Simulation summary

Q: What does r2SCAN give for TiO2-II (Pbcn) (-1% biaxial strain in the (001) plane)?
A: The longest center-to-vertex distance in the Ti coordination polyhedron is 2.072 Å and the strain perpendicular to the (001) plane is 0.846 %.

Q: What does HSE06 give for hafnon (HfSiO$_{4}$)?
A: The calculated E$_{g}$ is 7.24 eV.
Experiment gives HfSiO4 (amorphous) a band gap of 6.0 eV.

Task: estimate the r2SCAN result for P$_{2}$O$_{5}$ (No. 43).
Answer: minimum optical phonon frequency ω$_{min}$ at the Γ point (imaginary modes negative) 85.27 cm^-1, ε$_{∞}$ (isotropic average) 2.434 and long-wavelength index of refraction (isotropic average) 1.560
In experiments on it, the refractive index is 1.545 (orthorhombic, at 589 nm, least principal value, metastable phase).

Task: estimate the r2SCAN+rVV10 result for the tin zinc sulfide SnZnS$_{2}$ (No. 160).
Answer: electron effective mass 0.49 m0